Calculated properties

According to r2SCAN+rVV10, a (001)-oriented CuCo2As2O8 surface (P-1) (18.7 Å thick film) has an ionization energy of 6.4 eV.
At the PBEsol level, a (010)-oriented Mg3Zn3S5Se surface (Cm) (17.7 Å thick film) shows an ionization energy of 6.1 eV.
According to PBEsol, a (110)-oriented Fr2NaAsBr6 surface (Fm-3m) (7.8 Å thick film) has an ionization energy of 6.1 eV.
According to LDA, a free-standing 2D crystal of HgPH3 (P2_1/m) (N = 2 layers) has an ionization energy of 5.1 eV.
At the HSEsol+SOC level, the (010) surface of In3Al2As4Sb (Imm2) (8.5 Å film) shows an ionization energy of 5.1 eV.
At the PBEsol level, a (11-20)-oriented ScInSe2 surface (R-3m) (9.6 Å thick film) shows an ionization energy of 4.0 eV.
According to BEEF-vdW, the (001) surface of Pb5Se4Te (Immm) (10.9 Å film) has an ionization energy of 4.7 eV.
According to r2SCAN, a (001)-oriented TiMnO4 surface (P2/c) (7.3 Å thick film) (remark: not the ground state) has an ionization energy of 6.8 eV.
At the rev-vdW-DF2 level, a free-standing 2D crystal of platinum disulfide (Pbca) (N = 3 layers) shows an ionization energy of 5.5 eV.
At the PBEsol level, a (11-20)-oriented Ga4AlN2As3 surface (R3m) (5.5 Å thick film) shows an ionization energy of 5.1 eV.
At the r2SCAN level, the (010) surface of TiSnS4 (P21/c) (9.2 Å film) shows an ionization energy of 5.5 eV.
According to r2SCAN+D3(BJ)-ATM, a (100)-oriented Zr2TiO6 surface (P4_2/mnm) (9.5 Å thick film) has an ionization energy of 7.8 eV.
According to LAK, a (100)-oriented InAl2P2Sb surface (I-4m2) (8.2 Å thick film) has an ionization energy of 5.2 eV.
At the r2SCAN level, a selenium-for-phosphorus substitution in a sheet of LiAlP2S6 (1 in every 8 substituted) (remark: doubtful) shows an ionization energy of 5.8 eV.
According to LDA, a (100) film of KNa2VSe4 (about 11 Å thick (on the ordered crystal's own axes), with Te for the outermost Se) has an ionization energy of 5.5 eV.
At the HSE06 level, the (100) surface of K2MgGeS4 (I-42m) (3.8 Å film) shows an ionization energy of 6.6 eV.
At the BEEF-vdW level, a (10-11)-oriented SrMg2As2 surface (P-3m1) (16.9 Å thick film) shows an ionization energy of 4.0 eV.
According to r2SCAN, a (100)-oriented Sr2MgBi2 surface (Cmc2_1) (4.9 Å thick film) has an ionization energy of 3.9 eV.
At the r2SCAN+D3(BJ) level, a free-standing 2D crystal of plutonium triiodide (Cmcm) (N = 2 layers) shows an ionization energy of 5.6 eV.
According to HSE06, the (11-20) surface of InAlBP3 (P3m1) (7.4 Å film) has an ionization energy of 5.7 eV.
According to r2SCAN+rVV10, a (010)-oriented PbGe2F6 surface (C2/m) (13.9 Å thick film) has an ionization energy of 6.0 eV.
According to PBEsol, a (110)-oriented Mg5ZnO6 surface (P-4m2) (4.0 Å thick film) has an ionization energy of 4.6 eV.
At the rev-vdW-DF2 level, a (110)-oriented BaAgAsTe3 surface (P2_1/m) (7.8 Å thick film) shows an ionization energy of 4.3 eV.
According to PBEsol, a (100)-oriented CdHg2SeTe2 surface (Imm2) (9.0 Å thick film) has an ionization energy of 5.1 eV.